| formula | space group | case | method | remark | result |
|---|---|---|---|---|---|
| CSc₂ | #164 | N(C), 1 out of 9 | HSE12 | - | density of states within about 0.4 eV of the Fermi level 0.500 states/eV per atom |
| CuSb₃Zr₂ | #115 | neutral V(Sb) (8-fold site), 24-site supercell | rSCAN | - | density of states within about 0.4 eV of the Fermi level 0.568 states/eV per atom |
| SrPd3Si | C2/m | Ag substituting for Pd (12-fold site), 1 in 18 | HSE03 | - | density of states within about 0.4 eV of the Fermi level 0.346 states/eV per atom |
| LaZnHfAs3 | P21/m | neutral La vacancy, 24-atom cell | PBEsol | - | density of states within about 0.4 eV of the Fermi level 0.324 states/eV per atom |
| Zr5RuSb3 | P63/mcm | neutral Sb vacancy, 36-atom cell | r2SCAN | - | density of states within about 0.4 eV of the Fermi level 0.728 states/eV per atom |
| NbSi₆Ta₃V₆ | #38 | - | r²SCAN+SOC | - | density of states within about 0.4 eV of the Fermi level 0.610 states/eV per atom |
| Co₁₁Cu₃FeNi₃ | #157 | middle impurity pair | HSE06 | doubtful: the run may have ended in a false, metastable or unconverged electronic or spin state | density of states within about 0.4 eV of the Fermi level 0.377 states/eV per atom; spin polarisation near the Fermi level -43.46 %; net spin moment of the cell 52.21 μB; largest spin moment on one atom 3.276 μB |
| CuHf₂Pd | #123 | Mo(Hf), 1 out of 16 | r²SCAN+rVV10+SOC | - | density of states within about 0.4 eV of the Fermi level 0.756 states/eV per atom |